## KYTe$_{4}$ (P4/nbm, #125)
GGA-PBEsol results
shear modulus (Hill average): 16.75 GPa
Young's modulus (Hill average): 42.21 GPa
elastic constant C11: 65.80 GPa
elastic constant C12: 38.58 GPa
elastic constant C13: 11.60 GPa
elastic constant C33: 35.03 GPa

## L12 Fe$_{3}$Ga (Pm$\bar{3}$m, #221)
SevenNet-l3i5 (machine-learned potential) results
shear modulus (Hill average): 54.43 GPa
Young's modulus (Hill average): 148.2 GPa
elastic constant C11: 221.1 GPa
elastic constant C12: 155.9 GPa
elastic constant C44: 76.79 GPa
Poisson's ratio (Hill average): 0.361

## Y$_{9}$Al$_{3}$SO$_{2}$ (P$\bar{3}$m1, #164)
SevenNet-0 (machine-learned potential) results
shear modulus (Hill average): 29.67 GPa
Young's modulus (Hill average): 78.34 GPa
highest zone-centre vibration of the computed cell: 383.8 cm⁻¹
energy of mixing from Y3AlO and Y3AlS in the Pm-3m structure: 3.157 meV/atom
Poisson's ratio (Hill average): 0.320
longitudinal speed of sound in a polycrystal: 5.012 km/s

## VMoPt12Pd2 (I4/mmm)
MACE-MPA-0 (machine-learned potential) results
shear modulus (Hill average): 77.67 GPa
Young's modulus (Hill average): 210.6 GPa
highest zone-centre vibration of the computed cell: 185.9 cm⁻¹
energy of mixing from VPt6Pd and MoPt6Pd in the P4/mmm structure: 0.469 meV/atom
Poisson's ratio (Hill average): 0.356
longitudinal speed of sound in a polycrystal: 4.373 km/s

## ordered Ta$_{0.25}$Nb$_{0.75}$B (Pm$\bar{3}$m, #221)
PET-OMat-S (machine-learned potential) results
shear modulus (Hill average): 131.5 GPa
Young's modulus (Hill average): 331.0 GPa
highest zone-centre vibration of the computed cell: 576.1 cm⁻¹
energy of mixing from TaB and NbB in the Fm-3m structure: -0.407 meV/atom
Poisson's ratio (Hill average): 0.258
longitudinal speed of sound in a polycrystal: 6.898 km/s

## Pd5Cd (C2/m)
SevenNet-0 (machine-learned potential) results
shear modulus (Hill average): 28.04 GPa
Young's modulus (Hill average): 78.96 GPa
Poisson's ratio (Hill average): 0.408
longitudinal speed of sound in a polycrystal: 4.041 km/s
transverse speed of sound in a polycrystal: 1.593 km/s
elastic Debye temperature: 212.7 K

## Rb2BaCd2Se3S (Cm)
PET-MAD-S 1.6 (machine-learned potential) results
shear modulus (Hill average): 10.16 GPa
Young's modulus (Hill average): 25.47 GPa
highest zone-centre vibration of the computed cell: 224.2 cm⁻¹
Poisson's ratio (Hill average): 0.254
longitudinal speed of sound in a polycrystal: 2.653 km/s
transverse speed of sound in a polycrystal: 1.524 km/s

## Ru$_{6}$Pt$_{4}$CuNiAl$_{4}$ (I4/mmm, #139)
PET-OMat-S (machine-learned potential) results
shear modulus (Hill average): 105.6 GPa
Young's modulus (Hill average): 270.7 GPa
highest zone-centre vibration of the computed cell: 360.0 cm⁻¹
energy of mixing from Ru3Pt2NiAl2 and Ru3Pt2CuAl2 in the P4/mmm structure: -1.105 meV/atom
Poisson's ratio (Hill average): 0.282
longitudinal speed of sound in a polycrystal: 5.366 km/s